Calculated properties

cubic CdSe(110)/Ca$_{2}$Ta$_{2}$O$_{7}$(110) junction
functional: r²SCAN+rVV10
work of separation: 0.36 J/m²
shortest distance across: 2.28 Å
interface dipole: 0.26 eV

CuAl$_{2}$(211)/TaTe$_{2}$(20$\bar{1}$) junction
functional: r²SCAN+rVV10
work of separation: 0.80 J/m²
shortest distance across: 2.53 Å
contact potential: -0.71 eV